Computed values

compound & case & theory & remark & result \\
\hline
GaN(0001) with a mixed termination of 75% Ga–NH2 and 25% Ga–NH3, after Cl replaces 1.0 × 10¹⁴ NH2 per cm² & 1.05 nm² cell & r2SCAN+rVV10 & from a provisional projection; the polar slab has an unscreened field & mean ICOHP of the intact back bonds to N before the modification (surface Ga bonded to 1 Cl of the added atoms) -5.66 eV; mean ICOHP of the intact back bonds to N after the modification (surface Ga bonded to 1 Cl of the added atoms) -5.97 eV \\
bare ZrN(100) following fluorine adsorption, 28.6 × 10¹⁴ cm⁻² F added & 0.84 nm² cell & r2SCAN+rVV10 & a rebuilt layer, which a real surface needn't reach; from a provisional projection; its electronic state is in doubt; the slab may be too thin & mean ICOHP of the intact back bonds to N before the modification (surface Zr bonded to 1 F of the added atoms) -3.19 eV; mean ICOHP of the intact back bonds to N after the modification (surface Zr bonded to 1 F of the added atoms) -3.50 eV \\
β-phase Si3N4(0001) with 6.0 nm⁻² OH and 6.0 nm⁻² NH, with 0.7 nm⁻² OH exchanged for Br & 1.50 nm² cell & r2SCAN+rVV10 & from a provisional projection; the starting surface has a lower form & mean ICOHP of the intact back bonds to N before the modification (surface Si bonded to 1 Br of the added atoms) -8.18 eV; mean ICOHP of the intact back bonds to N after the modification (surface Si bonded to 1 Br of the added atoms) -8.17 eV \\